Calculated properties

| Formula | System | Method | Remark | Result |
|---|---|---|---|---|
| amorphous ternary oxide containing indium and gallium in a mole ratio of 2 to 1 | In atom (bonded to 7 O; 3.68 Å from the defect) at an O vacancy holding two H (charge 0; as two H on metals; the missing O was bonded to 1 In and 2 Ga; nearest metals Ga at 1.9 Å, Ga at 2.0 Å, In at 2.5 Å, In at 3.1 Å and In at 3.3 Å) | r2SCAN meta-GGA | not checked against measurements; a learned potential made the glass; with the core hole its sign may differ | initial-state In 1s binding-energy shift (relative to its element's mean in the defect-free film) -0.02 eV; initial-state In 1s binding-energy shift (relative to the same atom without the defect) 0.05 eV |
| amorphous ternary oxide containing indium and zinc in a mole ratio of 5 to 1 | In atom (bonded to 6 O; 3.06 Å from the defect) at interstitial H (charge -1; as H on metal; nearest metals In at 1.9 Å, In at 2.0 Å, In at 2.9 Å, In at 3.1 Å and In at 3.3 Å) | r2SCAN meta-GGA | not checked against measurements; a learned potential made the glass; usually not the lowest form at this charge; includes a lasting rearrangement of the glass; without the cell's charged background, about 0.2 eV higher per unit of positive charge; with the core hole its sign may differ | initial-state In 1s binding-energy shift (relative to its element's mean in the defect-free film) -0.07 eV; initial-state In 1s binding-energy shift (relative to the same atom without the defect) 0.03 eV |
| amorphous oxide with a metal composition of In:Ga:Zn = 1:3:6 | In atom (neighbours O at 2.01, 2.03, 2.07 and 2.11 Å; nearest metal Zn at 2.96 Å), quenched structure 7, no defects | r2SCAN meta-GGA | not checked against measurements; a learned potential made the glass | initial-state In 1s binding-energy shift (relative to its element's mean in the defect-free film) 0.32 eV |
| InGaZnO$_{4}$ in a low-density amorphous state at 4.75 g/cm³ | In atom (bonded to 4 O; 3.74 Å from the defect) at two interstitial H from a split H2 (charge 0; as one H on metal and a hydroxyl; the metals nearest to either H are Zn at 1.9 Å, In at 1.9 Å, Ga at 2.4 Å, In at 2.5 Å and Zn at 3.2 Å) | r2SCAN meta-GGA | not checked against measurements; a learned potential made the glass; with the core hole its sign may differ | initial-state In 1s binding-energy shift (relative to its element's mean in the defect-free film) 0.78 eV; initial-state In 1s binding-energy shift (relative to the same atom without the defect) 0.46 eV |